Within rVV10, a neutral Mo-on-Te antisite (site 5 of 6) in WMo3Se2Te6 in Cm (24-atom cell, from the pure elements) is found to have a defect formation enthalpy ΔH<sub>f</sub> of 3.82 eV. Within r2SCAN meta-GGA, Ge substituting for Sb in Ba2Au4Ga3Sb in P-4m2 (1 in 4) is found to have a DOS within ~0.4 eV of E<sub>F</sub> of 0.456 states/eV per atom. A (10-11) slab of Cu2 Sb3 in #167 (14.0-Å-thick slab) was studied in DFT-LDA, where its workfunction equals 4.62 eV. Within MACE-MPA-0 (machine-learned potential), Pd substituting for Pt in RhPt3Al4 in R3 (1 in 12) is found to have a substitution energy of 0.26 eV. Tin replacing indium (SnIn) (site 1 of 4) in As5 Ga2 In4 P1 in #1 (substitution level 1/12) was studied in HSE06 hybrid DFT, where its calculated widest gap in the density of states around E<sub>F</sub> equals 0.457 eV and its calculated highest occupied to lowest unoccupied eigenvalue gap equals 0.000 eV. The (111) surface of L12 ZrPt3 in Pm-3m (9.2 Å film) was studied in HSE12 (remark: doubtful), where its DOS within ~0.2 eV of E<sub>F</sub> equals 0.351 states/eV per atom. Within r2SCAN meta-GGA, S substituting for Se (next to 1 Cd, 2 Hg and 1 Zn) in Cd2HgZn3Se6 in Cm (1 in 18) is found to have a substitution energy of -0.11 eV. Within r2SCAN meta-GGA, ordered NbAs<sub>0.5</sub>P<sub>0.5</sub> in #8 is found to have a lattice constant a of 12.10 Å, a lattice parameter b of 3.389 Å and a c-axis length of 6.810 Å.